DFT results

EuH2 (space group Pnma, No. 62), (001)-oriented surface, 6.9-Å-thick slab by PBEsol -> IP 2.25 eV
hexagonal TiB2, (10-11)-oriented surface, 12.1-Å-thick slab by PBEsol -> electron work function 4.61 eV [experiment: TiB2 (P6/mmm): work function 3.95 eV (Richardson constant 35 A/cm2/K2, thermionic emission)]
HfSnPt2Se8 (space group P-1), Sb substituting for Sn, 1 in 4 by HSE06 -> N(E) within ~0.4 eV of E_F 0.139 states/eV per atom
WMoRu6 (space group P-3m1) by PBEsol -> N(E) within ~0.4 eV of E_F 0.965 states/eV per atom, G_VRH 187.1 GPa, E_Hill 473.3 GPa, C11 570.4 GPa, C12 217.6 GPa, C13 200.7 GPa
Fe3GaSi2 (space group P6/mmm, No. 191), Co atom occupying a Fe lattice site, Co doping level: 16.7% by HSE06 -> N(E) within ~0.4 eV of E_F 0.256 states/eV per atom, electron spin polarization in an energy window around E_F -11.44 %, net spin magnetic moment per cell 10.53 μB, largest local magnetic moment (spin contribution) 2.451 μB
CeRh2Sn2 (space group P4/nmm) by r2SCAN -> computed E_g 0.00 eV
Ca2Pt3NiSi4 (space group P-4m2, No. 115), neutral vacant Pt site (4-fold site), 30 atoms per supercell, pure elements as reference by AM05 (remark: doubtful: it includes the strain energy of another functional's geometry) -> ΔE_f 2.69 eV
Ba2AuO4 (space group I4/mmm, No. 139), (001)-oriented surface, 12.9-Å-thick slab by HSE12s -> N(E) within ~0.2 eV of E_F 0.046 states/eV per atom